{"formula": "clean (0001) surface of ruthenium", "case": "reacted SiMe3(NHSiMe3) (split into C5H16NSi2 (on Ru) and CH3 (on Ru)), adsorption density 0.99 nm⁻²", "xc": "r²SCAN on r²SCAN+rVV10 geometries", "remark": "other products may be lower", "post-adsorption work function φ [eV]": 3.72}
{"formula": "amorphous TiO2 with 4.1 OH/nm²", "case": "reaction O-H* + Hf(NMe2)4 → O-Hf(NMe2)3* + HNMe2 (Hf(NMe2)4 = tetrakis(dimethylamido)hafnium) at a full inhibitor layer of ethanol (bound by EtOH + OH* → C2H5O* + H2O; 4.1 per nm²), less one molecule per cell,, 10 Pa gas pressure, 1.46 nm² cell", "xc": "transition-state theory on rev-vdW-DF2//r²SCAN+rVV10", "remark": "not checked against measurements; one patch of a glass that a learned potential made; with estimated vibrations", "log10 of the net rate per site in s⁻¹ at 150 °C, ignoring competing reactions": -5.6, "log10 of the net rate per site in s⁻¹ at 250 °C, ignoring competing reactions": -5.7, "log10 of the net rate per site in s⁻¹ at 350 °C, ignoring competing reactions": -5.7}
{"formula": "polar orthorhombic (Pca21) HfO2 with Si on 6.25% of the cation sites", "case": "(001) film at -1% biaxial strain, one quasi-random Hf30Si2O64 cell, uniform polarization reversal with the polar and spacer layers swapping roles", "xc": "HSE06 on r²SCAN+rVV10 geometries", "remark": "not checked against measurements", "ferroelectric switching energy barrier [meV per formula unit]": 40.9}
{"formula": "the gas-phase ion-pair formation e⁻ + GaI2 → GaI⁺ + I⁻ + e⁻", "xc": "CCSD(T)//ωB97X-D3(BJ)", "remark": "not checked against measurements", "minimum energy thermochemically required for the reaction at 0 K [eV]": 7.12}
{"formula": "a-In-Ga-O (cation ratio In:Ga = 1:2)", "case": "In atom (neighbours O at 2.04, 2.13, 2.13, 2.15 and 2.16 Å; nearest metal Ga at 3.01 Å; 4.63 Å from the defect) at an O vacancy (charge +1; the missing O was bonded to 3 Ga; nearest metals Ga at 1.8 Å, Ga at 2.0 Å, Ga at 2.2 Å, In at 3.3 Å and Ga at 3.4 Å)", "xc": "HSE06 on r²SCAN geometries", "remark": "not checked against measurements; a learned potential made the glass; this method's Ga and In couplings were 30 to 70% too small in two measured radicals; the isotropic part lacks core polarization; this form is never the stable one in HSE06", "Fermi contact term for ¹¹⁵In [MHz]": 67.8, "principal hyperfine parameter Aii of ¹¹⁵In (smallest in magnitude) [MHz]": 65.4, "¹¹⁵In HFCC (intermediate-magnitude principal component) [MHz]": 65.6, "largest-magnitude eigenvalue of the In-115 hyperfine matrix [MHz]": 72.5}
{"formula": "t-ZrO2 (101) slab in vacuum (P42/nmc, 6 cation layers)", "case": "indexing cell: 3.6 × 3.6 × 5.2 Å, adsorbates: none", "xc": "r²SCAN+rVV10", "remark": "not checked against measurements; the k-mesh can miss a band edge", "Eea relative to the bulk conduction-band edge (mean of both sides) [eV]": 2.98}
{"formula": "4-layer-thick MoS2 sheet with an AbA-BcB-CaC-AbA stacking arrangement", "case": "stacking read from the bottom up, capitals denote anions, perpendicular displacement field D/ε0, positive from bottom to top, ions clamped, steps taken as upper minus lower vacuum with the bare field's potential drop subtracted", "xc": "rev-vdW-DF2", "remark": "not checked against measurements", "ΔV at D/ε0 = 2 V/nm [mV]": 4000.2}
{"formula": "wurtzite AlN with 16.7% Mg and 16.7% Ti on the cation sublattice", "case": "(0001)-oriented film at +3% biaxial strain, single Al32Mg8Ti8N48 special quasirandom structure, monodomain", "xc": "r²SCAN", "remark": "the same calculation in r2SCAN+rVV10 missed its lab check; functionals disagree widely", "substrate-clamped piezoelectric constant d33,f in the out-of-plane direction [pm/V]": 18.48}
{"formula": "monoclinic (P21/c) ZrO2 with Y on 6.25% of the cation sites and compensating vacancies on 1.56% of the O sites", "case": "clamped to the polar phase's (001) plane at 0% biaxial strain, in its own lowest orientation, one quasi-random Zr30Y2O63 cell", "xc": "r²SCAN", "remark": "not checked against measurements", "total energy difference with respect to the Pca2_1 ferroelectric film [meV per formula unit]": -32.5}
{"formula": "bare (0001) surface of α-Al2O3", "case": "ordered monolayer of the carboxylic acid C9H18O2 (R-COOH → RCOO* + H*, R = octyl, H* on a surface anion)", "xc": "rev-vdW-DF2", "remark": "not checked against measurements; a small difference, which magnifies errors", "energy change per molecule added on taking the packing density from 2.56 to 3.41 per nm² (negative if energy is released) [eV]": -3.2, "energy change per molecule added on taking the packing density from 3.41 to 5.11 per nm² (negative if energy is released) [eV]": -2.5}
{"formula": "α-cristobalite SiO2(101) surface with 4.9 single silanol groups per nm²", "case": "surface O atom (bonded to Si, and to Ta of the adsorbate; 0.3 Å below the adsorbate-free surface's top heavy atom) beside the adsorbed product of the step O-H* + TaCl5 → O-TaCl4* + HCl, adsorption density 0.61 nm⁻²", "xc": "r²SCAN on r²SCAN+rVV10 geometries", "remark": "the product may have lower forms", "net Bader charge of the oxygen atom in the ground state [e]": -1.36, "Bader charge on O in the core-hole state, including the charge of the hole [e]": -0.82}
{"formula": "monoclinic As2Se3", "sg": "P21/c", "case": "yttrium-on-arsenic substitution (Y(As)), 4e site, 3-fold Se coordination, ⟨d⟩ = 2.42 Å", "xc": "r²SCAN+rVV10", "nearest-neighbor Y-Se distance (charge state +2) [Å]": 2.83, "Y off-site displacement, q = +2 [Å]": 1.23, "nearest-neighbor Y-Se distance (charge state 0) [Å]": 2.76, "Y off-site displacement, q = 0 [Å]": 0.74}
{"formula": "bare copper(111)", "case": "tetrakis(tert-butoxo)hafnium adsorbed on a full inhibitor layer of acetylacetone (enol) (bound by Hacac → C5H7O2* + ½ H2; 2.7 per nm²), 10 Pa gas pressure, 1.48 nm² cell", "xc": "transition-state theory on optB88-vdW//r²SCAN+rVV10", "remark": "not checked against measurements; the inhibitors move aside, over an unknown barrier; with estimated vibrations", "base-10 logarithm of the equilibrium fractional coverage of the intact adsorbate at 250 °C, without reactions": -7.5}
{"formula": "corundum-type Ga2O3", "case": "hydrogen-on-oxygen substitution (H(O)), Δμi = 0 for all elements, relative to the elemental phases", "xc": "rev-vdW-DF2 with HSE06 band edges", "remark": "not checked against measurements", "energy of defect formation with the Fermi level at the gap centre [eV]": 3.05, "most stable charge state with the Fermi level at midgap [e]": 1}
{"formula": "Si + Fe system (two neutral atoms in free space)", "case": "most stable electronic state found, E = 0 for the dissociated atoms", "xc": "scalar-relativistic CCSD(T)", "remark": "not checked against measurements", "energy relative to the separated atoms at R = 2 Å [eV]": -1.661}
{"formula": "missing oxygen atom in amorphous Ga-Zn oxide with an Ga-to-Zn atomic ratio of 2:1", "case": "EF at CBM, ½O2 as reference state, 168-atom structure no. 5", "xc": "DD-PBE0", "remark": "a learned potential made the glass; not checked against measurements; corrected for the glass's own relaxation", "min. E_f over sites (charge state 0) [eV]": 3.04}
{"formula": "wurtzite AlN", "sg": "P63mc", "case": "Be on Al's site, charge -1, no free-carrier scattering, averaged over directions", "xc": "r²SCAN + T-matrix and Boltzmann transport", "remark": "this method missed its lab check on dopants that give free carriers; the defect's scattering is probably a little low", "phononic thermal conductivity at 300 K with 1 × 10¹⁷ defects per cubic centimeter [W/(m·K)]": 344, "phonon heat conductivity for 1 × 10¹⁸ defects per cubic centimetre at 300 K [W/(m·K)]": 343, "phonon thermal conductivity at 300 K and a defect density of 1 × 10¹⁹ cm⁻³ [W/(m·K)]": 332, "lattice thermal conductivity κL (300 K, 1e20 defects/cm³) [W/(m·K)]": 262, "300 K lattice thermal conductivity at a defect density of 1E21 cm-3 [W/(m·K)]": 130}
{"formula": "gaseous WCl3", "xc": "ωB97M(2)//PBE0-D3(BJ)", "energy of the broken-symmetry doublet relative to the quartet [kJ/mol]": 50.1}
{"formula": "CH3CH2I on the (110) surface of tungsten", "xc": "RPBE//rev-vdW-DF2", "remark": "the same calculation in rev-vdW-DF2 missed its lab check on binding energies", "adsorption free energy in the harmonic approximation at 200 °C and 10 Pa [eV]": 0.69, "adsorption free energy in the harmonic approximation at 300 °C and 10 Pa [eV]": 0.93, "adsorption free energy in the harmonic approximation at 400 °C and 10 Pa [eV]": 1.17}
{"formula": "gas-phase reaction SnCl3(NH2) → SnCl2(NH2) + Cl", "xc": "ωB97M(2)//PBE0-D3(BJ)", "BDE at 298 K [kJ/mol]": 356.2}
{"formula": "rearranged form of amorphous Si3N4 with NH2 and NH", "case": "one impact of a neutral 15 eV Ar atom, incident along the normal, on a line that passes 1.12 Å from N 4.2 Å below the top and 0.41 Å from Si 5.2 Å below the top, slab at 0 K, depths below the host's highest atom, negative above it", "xc": "r²SCAN molecular dynamics", "remark": "the total energy wasn't well conserved; one trajectory, not a mean; a learned potential made the glass", "projectile KE after 1.3 fs [eV]": 15.01, "projectile KE after 8.8 fs [eV]": 14.96, "projectile KE after 16.3 fs [eV]": 14.79, "projectile KE after 23.8 fs [eV]": 14.51, "projectile KE after 31.3 fs [eV]": 14.22, "projectile KE after 38.8 fs [eV]": 13.31}
{"formula": "cubic Mo", "sg": "Im-3m", "case": "magnesium at a substitutional site (Mg(Mo))", "xc": "PBEsol", "remark": "this method missed its lab check", "formation energy change ΔE_form for a -1.5% hydrostatic change in cell volume [meV]": 14, "formation energy change ΔE_form for a +1.5% hydrostatic change in cell volume [meV]": -22, "formation energy shift under -2% in-plane biaxial strain on (110) [meV]": 13, "formation energy shift under +2% in-plane biaxial strain on (110) [meV]": -39, "ΔEf at -1% strain under uniaxial stress along [100] [meV]": 2, "ΔEf at +1% strain under uniaxial stress along [100] [meV]": -10}
{"formula": "a-In-Zn-O (cation ratio In:Zn = 1:5)", "case": "O atom (bonded to 4 Zn at 1.99 to 2.12 Å), defect-free quenched configuration #1", "xc": "HSE06 on r²SCAN geometries", "remark": "such values missed their lab check; a learned potential made the glass", "¹⁷O C_Q [MHz]": -2.38}
{"formula": "4H-SiC", "sg": "P63mc", "case": "N on C's site next to interstitial F, 4H polytype, charge 0, on the C site with 4 Si at 1.89 Å, atom: N with 4 Si at 1.82 to 2.02 Å and 1 F at 2.21 Å, part of the defect", "xc": "HSE06 ΔSCF on r²SCAN geometries", "remark": "such values missed their lab check", "N 1s core-level shift with respect to N_C in the +1 charge state [eV]": -0.98}
{"formula": "cubic Au", "sg": "Fm-3m", "case": "isolated 1.24 nm thick (100) slab, thickness of 6 atomic planes", "xc": "PBEsol on rescaled r²SCAN geometries", "remark": "not checked against measurements", "excess energy with respect to bulk at 0 K [eV/atom]": 0.205, "surface excess energy based on nominal area at 0 K [J m⁻²]": 1.18}
{"formula": "Ni + Os system (two neutral atoms in free space)", "case": "energy: CM frame, scattering: classical, potential: repulsive part, state: lowest found", "xc": "scalar-relativistic LDA", "remark": "not checked against measurements", "diffusion cross-section Q⁽¹⁾ at E = 100 eV [Å²]": 4.00, "diffusion cross-section Q⁽¹⁾ at E = 300 eV [Å²]": 2.67, "diffusion cross-section Q⁽¹⁾ at E = 1000 eV [Å²]": 1.58, "diffusion cross-section Q⁽¹⁾ at E = 3000 eV [Å²]": 0.893}
{"formula": "Al(CH3O)I* → AlI* + CH3O* on Al-terminated Al3Ta(110)", "xc": "RPBE//rev-vdW-DF2", "remark": "this method puts whole depositions too far uphill; the surface itself rearranges", "ΔE_rxn (species adsorbed separately) [eV]": 0.68}
{"formula": "reactant complex (RC) of the silylation MoI4(g) + SiH4(g) → Mo(SiH3)I3(g) + HI(g)", "case": "total spin 1", "xc": "PBE0-D3(BJ)//ωB97X-D3(BJ)", "remark": "not checked against measurements", "H_rel (298 K, separated reactants as zero) [kJ/mol]": -6.9}
{"formula": "splitting of the Si–Si bond of the SiGe model cluster SiH2(OH)-Si(SiH3)(GeH3)2 with water as both reactant and solvent", "case": "microsolvated by 3 additional waters, in pure water, direct adduct-free channel", "xc": "ωB97M-V/C-PCM//B3LYP-D4", "remark": "this method missed its lab check", "ΔG‡ at 25 °C (maximum rise in G from the reactants or any prior minimum) [kJ/mol]": 89.1, "decadic logarithm of the Eyring–Polanyi rate per bond in s⁻¹ at 25 °C in neat water": -2.8}
{"formula": "polar o-ZrO2 with 3.12% of the cations replaced by Te", "case": "zero external stress, one Zr31TeO64 SQS supercell, one domain, index 1 for the long axis and 3 for the polar axis, pointing along P relative to fluorite", "xc": "PBEsol", "remark": "not checked against measurements", "piezoelectric stress constant e33 [C/m2]": -1.38, "piezoelectric stress constant e31 [C/m2]": -1.57, "piezoelectric stress constant e32 [C/m2]": -1.67, "piezoelectric stress constant e15 [C/m2]": -0.27, "piezoelectric stress constant e24 [C/m2]": 0.74}
{"formula": "underdense amorphous InGaZnO4 of density 5.24 g/cm³", "case": "O atom (bonded to 2 In and 2 Zn; 3.32 Å from the defect) at interstitial H (charge +1; as a hydroxyl; nearest metals Zn at 2.5 Å, Zn at 2.5 Å, In at 2.8 Å, In at 2.8 Å and Ga at 2.9 Å)", "xc": "r²SCAN", "remark": "such values missed their lab check; a learned potential made the glass; includes a lasting rearrangement of the glass", "¹⁷O C_Q [MHz]": 3.85, "electric field gradient asymmetry parameter": 0.21}
{"formula": "dimerized Si(100)-(2×1) surface saturated with one H atom per dimer atom", "case": "reaction BCl3 → BCl2* + Cl*, 10 Pa gas pressure, 1.18 nm² cell", "xc": "transition-state theory on HSE06-D3(BJ)//r²SCAN+rVV10", "remark": "r2SCAN+rVV10 missed its lab check on sticking probabilities; with estimated vibrations", "log10 of the net rate per site in s⁻¹ at 150 °C, ignoring competing reactions": -18.3, "log10 of the net rate per site in s⁻¹ at 250 °C, ignoring competing reactions": -14.8, "log10 of the net rate per site in s⁻¹ at 350 °C, ignoring competing reactions": -12.3, "log10 of the net rate per site in s⁻¹ at 450 °C, ignoring competing reactions": -11.1}